Simulation summary

## ScAsS [P4/nmm]
HSE06 results
calculated VBM–CBM gap: 0.00 eV

## zinc tetraphosphide (ZnP4) [P41212]
HSE06 results
calculated VBM–CBM gap: 1.50 eV

## ZnY2BaO5 [I4/mcm]
DD-r2SCANH with spin-orbit coupling results
calculated VBM–CBM gap: 5.84 eV

## BaLiP [P-6m2]
r2SCAN results
calculated VBM–CBM gap: 1.06 eV

## tetragonal silver indium sulfide
DD-r2SCANH with spin-orbit coupling results
calculated VBM–CBM gap: 1.73 eV
experimental value: band gap 1.9 eV (chalcopyrite, direct, at unspecified low temperature, electroreflectance)

## antimony pentachloride (SbCl5) [P63/mmc]
HSE06 results
calculated VBM–CBM gap: 2.64 eV

## scheelite-type calcium tungstate
HSE06 results
calculated VBM–CBM gap: 5.69 eV

## SnZnAg2Te3Se [Cm]
r2SCAN+rVV10 results
calculated VBM–CBM gap: 0.00 eV

## Th4C3 [R-3m]
r2SCAN+D4 results
calculated VBM–CBM gap: 0.00 eV

## SnIr2Sr2 [Immm]
r2SCAN+rVV10 results
calculated VBM–CBM gap: 0.00 eV

## ReLa2O5 [I4/m]
HSE06 results
calculated VBM–CBM gap: 2.16 eV

## Ga3Cs5Se7 [C2/m]
DD-r2SCANH with spin-orbit coupling results
calculated VBM–CBM gap: 4.11 eV